compound, system, functional, remark, reactive adsorption energy from the gas (negative if exothermic) [eV]
AlMe3 adsorbed on amorphous Al2O3 with 7.2 OH per nm², "coverage 0.90 per nm², reacted: split into AlC2H6 (on O) and CH3 (on Al), 1 Al-C bond opened", rev-vdW-DF2//r²SCAN+rVV10, "not checked against measurements; one small patch, and a learned potential made the glass; counts from the monomer, though the vapour can be largely dimers; the surface is metastable, as it has a lower form; other products may be lower", -1.70
N adatom on GaN(0001) with 3/4 of the top-layer Ga atoms capped by OH and 1/4 by H2O, "coverage 0.95 per nm², reacted: NOH2 (with H2O from the surface, on Ga)", RPBE-D3//r²SCAN+rVV10, "not checked against measurements; the slab has an unscreened polarization field; the surface is metastable, as it has a lower form; other products may be lower", -2.44
"Si2Cl6 on F-terminated wurtzite ZnO(10-10), 11.9 F per nm²", "coverage 0.75 per nm², reacted: split into Si2Cl4 (on F and O) and 2 × Cl (on Zn), 2 Si-Cl bonds opened", ωB97M-V//r²SCAN+rVV10, "not checked against measurements; the surface is metastable, as it has a lower form; other products may be lower", -2.26
adsorbed SiH3 on unpassivated Si(100) with a p(2×2) buckled-dimer reconstruction, "coverage 0.85 per nm², reacted: split into SiH (on Si) and 2 × H (on Si), 2 Si-H bonds opened", RPBE-D3//r²SCAN+rVV10, the same calculation in r2SCAN+rVV10 missed its lab check; other products may be lower, -3.17
HI adsorbed on bare anatase TiO2(101), "coverage 0.86 per nm², reacted: split into I (on Ti) and H (on O), 1 I-H bond opened", RPBE-D3//r²SCAN+rVV10, not checked against measurements; other products may be lower, -0.90
clean monoclinic HfO2(001) substrate after WF6 adsorption, "coverage 0.95 per nm², reacted: split into WOF5 (with O from the surface, on Hf) and F (on Hf), 1 W-F bond opened", RPBE-D3//r²SCAN+rVV10, "not checked against measurements; the surface is metastable, as it has a lower form; other products may be lower", -2.97
ClF3 adsorbed on hydroxylated α-cristobalite SiO2(101) with 4.9 single Si–OH groups per nm², "coverage 0.61 per nm², reacted: split into OHF2Cl (with OH from the surface, unbound) and F (on Si), 1 Cl-F bond opened", RPBE-D3//r²SCAN+rVV10, the same calculation in r2SCAN+rVV10 missed its lab check; other products may be lower, -0.90
SiH3(NMe2) adsorbed on bare AlN(10-10), "coverage 1.08 per nm², reacted: split into SiC2H8N (on Al and N) and H (on Al), 1 Si-H bond opened", r²SCAN+rVV10, not checked against measurements; other products may be lower, -4.01
"imidazole adsorbed on Mo(110), with half a layer of O in threefold hollows (2×1)", "coverage 0.89 per nm², reacted: split into C3H3N2 (on Mo) and H (on Mo), 1 C-H bond opened", rev-vdW-DF2, not checked against measurements; other products may be lower, -1.92
hexafluoroacetylacetone (enol) adsorbed on bare Cu2O(111), "coverage 0.81 per nm², reacted: split into C5HO2F6 (on Cu) and H (on O), 1 O-H bond opened", HSE06-D3//r²SCAN+rVV10, not checked against measurements; other products may be lower, -1.86
"MeSH adsorbed on hydroxylated monoclinic ZrO2(-111), with 4.5 bridging OH per nm²", "coverage 0.75 per nm², reacted: split into CH3S (on Zr) and H (on O), 1 S-H bond opened", rev-vdW-DF2//r²SCAN+rVV10, not checked against measurements; other products may be lower, -0.90
Si2H6 adsorbed on the clean p(2×2) Si0.5Ge0.5(100) surface with buckled dimers, "coverage 0.82 per nm², reacted: split into SiH3 (on Si) and SiH3 (on Ge), 1 Si-Si bond opened", HSE06-D3//r²SCAN+rVV10, the same calculation in r2SCAN+rVV10 missed its lab check; one random arrangement of the alloy; other products may be lower, -2.39
acetylacetone (enol) adsorbed on β-Si3N4(0001) with 6.0 NH2 and 6.0 NH per nm², "coverage 0.67 per nm², reacted: split into C5H7O2 (unbound) and H (on N), 1 O-H bond opened", HSE06-D3//r²SCAN+rVV10, not checked against measurements; other products may be lower, -0.60
"B2H6 on unpassivated, bare Ta(110)", "coverage 0.81 per nm², reacted: split into 2 × BH2 (on Ta) and 2 × H (on Ta), 4 B-H bonds opened", r²SCAN+rVV10, this method missed its lab check, -5.26
TiN(111) with 1 ML NH on the next N sites and adsorbed CH2, "coverage 1.08 per nm², reacted: CH3 (with H from the surface, on N)", r²SCAN+rVV10, not checked against measurements; an idealized termination; other products may be lower, -4.19
ZnEt2 adsorbed on bare β-Ga2O3(010), "coverage 0.73 per nm², reacted: split into ZnC2H5 (on Ga and O) and C2H5 (on Ga), 1 Zn-C bond opened", RPBE-D3//r²SCAN+rVV10, "not checked against measurements; the surface is metastable, as it has a lower form; other products may be lower", -2.53
trimethylaluminium on clean Co(0001), "coverage 1.19 per nm², reacted: split into AlCH3 (on Co) and 2 × CH3 (on Co), 2 Al-C bonds opened", rev-vdW-DF2, "the same calculation in r2SCAN+rVV10 missed its lab check; counts from the monomer, though the vapour can be largely dimers", -2.12
trisilylamine adsorbed on bare Pt(111), "coverage 0.94 per nm², reacted: split into Si3NH3 (on Pt) and 6 × H (on Pt), 6 Si-H bonds opened", r²SCAN+rVV10, this method missed its lab check, -7.60
"MgCp2 adsorbed on bare θ-TaN(0001), ending in Ta", "coverage 1.12 per nm², reacted: split into MgC10H8 (on Ta) and 2 × H (on Ta), 5 Mg-C and 2 C-H bonds opened", vdW-DF2, "the same calculation in r2SCAN+rVV10 missed its lab check; the surface is metastable, as it has a lower form; other products may be lower", -4.08
F2 adsorbed on amorphous InGaZnO4 with 6.9 OH per nm², "coverage 0.86 per nm², reacted: split into F (on Ga and Zn) and F (on Ga), 1 F-F bond opened", ωB97M-V//r²SCAN+rVV10, "not checked against measurements; one small patch, and a learned potential made the glass; the surface is metastable, as it has a lower form", -3.75
"HI/RuAl(110), clean surface", "coverage 1.00 per nm², reacted: split into I (on Ru) and H (on Ru), 1 I-H bond opened", vdW-DF2, the same calculation in r2SCAN+rVV10 missed its lab check; other products may be lower, -2.10
"W(CO)6 on O-precovered Ru(0001) (quarter monolayer, hcp hollows, 2×2 periodicity)", "coverage 0.99 per nm², reacted: split into WC5O5 (on Ru) and CO (on Ru), 1 W-C bond opened", rev-vdW-DF2, not checked against measurements; other products may be lower, -2.90
"O2 on unpassivated, bare Al(111)", "coverage 0.91 per nm², reacted: split into 2 × O (on Al), 1 O-O bond opened", rev-vdW-DF2, the same calculation in r2SCAN+rVV10 missed its lab check, -9.25
Mo(C6H6)2 on clean α-MoO3(010), "coverage 0.77 per nm², reacted: split into MoC6H6 (on O) and C6H6 (unbound), 6 Mo-C bonds opened", HSE06-D3//r²SCAN+rVV10, "not checked against measurements; electrons probably enter the slab's conduction band, so it's sensitive to the cell and method; other products may be lower", -2.08
"SiH2I2 on the bare CoSi2(111) surface, terminated by a complete Si-Co-Si trilayer", "coverage 0.91 per nm², reacted: split into SiH2 (on Co and Si) and 2 × I (on Co and Si), 2 I-Si bonds opened", r²SCAN+rVV10, not checked against measurements; other products may be lower, -2.81
"GaAs(110) with one OH on each top Ga and one H on each top As, with adsorbed TiCl4", "coverage 0.74 per nm², reacted: split into TiOCl3 (with O from the surface, unbound) and Cl (on Ga), 1 Ti-Cl bond opened", ωB97M-V//r²SCAN+rVV10, "not checked against measurements; the surface is metastable, as it has a lower form; other products may be lower", -1.93
HfCp2Cl2 adsorbed on bare RuO2(110), "coverage 0.85 per nm², reacted: split into HfC10H10Cl (on O and Ru) and Cl (on Ru), 2 Hf-C and 1 Hf-Cl bonds opened", vdW-DF2, the same calculation in r2SCAN+rVV10 missed its lab check; other products may be lower, -2.17
H2S adsorbed on bare Ir(111), "coverage 0.98 per nm², reacted: split into S (on Ir) and 2 × H (on Ir), 2 S-H bonds opened", r²SCAN+rVV10, this method missed its lab check; other products may be lower, -3.14
SiF4 adsorbed on bare rutile SnO2(110), "coverage 0.78 per nm², reacted: split into SiF3 (on O and Sn) and F (on Sn), 1 Si-F bond opened", rev-vdW-DF2//r²SCAN+rVV10, not checked against measurements; depends on the slab's thickness; other products may be lower, -1.72
RuO4 adsorbed on bare C54-TiSi2(001), "coverage 0.64 per nm², reacted: split into RuO3 (on Si and Ti) and O (on Si and Ti), 1 Ru-O bond opened", r²SCAN+rVV10, "not checked against measurements; the thin slab distorts; the surface is metastable, as it has a lower form; other products may be lower", -11.06
adsorbed SF4 on unpassivated Ge(100) with a p(2×2) buckled-dimer reconstruction, "coverage 0.78 per nm², reacted: split into SF2 (on Ge) and 2 × F (on Ge), 2 S-F bonds opened", HSE06-D3//r²SCAN+rVV10, the same calculation in r2SCAN+rVV10 missed its lab check; other products may be lower, -2.96
"WF6 on unpassivated, bare Ti(0001)", "coverage 0.84 per nm², reacted: split into WF2 (on Ti) and 4 × F (on Ti), 4 W-F bonds opened", rev-vdW-DF2, the same calculation in r2SCAN+rVV10 missed its lab check; the program warned about an electronic state; other products may be lower, -10.42